Calculated properties

[PBEsol] MgSnN2 in P-6m2, O replacing N (next to 3 Mg and 2 Sn), 1 in every 16 substituted: density of states within about 0.4 eV of the Fermi energy = 0.047 states/eV per atom
[PBEsol] Fe2Pt2NiPd in P1: density of states within about 0.4 eV of the Fermi energy = 0.941 states/eV per atom, degree of spin polarisation around EF = -48.97 %, highest spin moment of any atom = 3.016 Bohr magnetons
[PBEsol] PbSiGe2 in R3m: density of states within about 0.4 eV of the Fermi energy = 0.161 states/eV per atom
[WC] B2 LuAu: density of states within about 0.4 eV of the Fermi energy = 0.533 states/eV per atom
[vdW-DF-cx] In2NAs in R3m, neutral As self-interstitial, cell size N_atoms = 28: density of states within about 0.4 eV of the Fermi energy = 0.233 states/eV per atom
[PBE+D3(BJ)] Hf2SSe2Te in P3m1, As substituting for S, 1 in 4: density of states within about 0.4 eV of the Fermi energy = 0.224 states/eV per atom
[r2SCAN] NbWS3Se, neutral Nb vacancy in a sheet, 36-atom cell (remark: doubtful): density of states within about 0.4 eV of the Fermi energy = 0.463 states/eV per atom
[PBE] InGaPSb in P3m1, +2% biaxial strain in the (0001) plane, indexed on the ordered cell: density of states within about 0.4 eV of the Fermi energy = 0.165 states/eV per atom
[r2SCAN+rVV10] 2H-LaBr2 in P63/mmc (remark: doubtful): density of states within about 0.4 eV of the Fermi energy = 0.866 states/eV per atom
[rSCAN] SnGe4 in I-4m2, Sb substituting for Ge (site 2 of 5), 12.5% Sb: density of states within about 0.4 eV of the Fermi energy = 0.293 states/eV per atom
[rev-vdW-DF2] TaIrSi in Pnma: density of states within about 0.4 eV of the Fermi energy = 0.332 states/eV per atom
[PBE] YPt5 in P6/mmm: density of states within about 0.4 eV of the Fermi energy = 0.666 states/eV per atom
[PBEsol] Cu2Sb-type MnAlGe, neutral Mn vacancy, cell size N_atoms = 24: density of states within about 0.4 eV of the Fermi energy = 0.479 states/eV per atom, degree of spin polarisation around EF = -21.59 %, net spin magnetization integrated over the cell = 12.58 Bohr magnetons, highest spin moment of any atom = 2.142 Bohr magnetons
[r2SCAN] W2Mo3Si3 in C2/c, Al replacing Si (next to 4 Mo, 2 Si and 4 W), 1 in every 12 substituted: density of states within about 0.4 eV of the Fermi energy = 0.541 states/eV per atom
[AM05] Nb2Si3C5 in Cm, neutral Si vacancy (site 2 of 2), 30-atom cell: density of states within about 0.4 eV of the Fermi energy = 0.306 states/eV per atom
[r2SCAN+D3(BJ)-ATM] TiMo in Cmmm, neutral Ti vacancy, cell size N_atoms = 32: density of states within about 0.4 eV of the Fermi energy = 1.029 states/eV per atom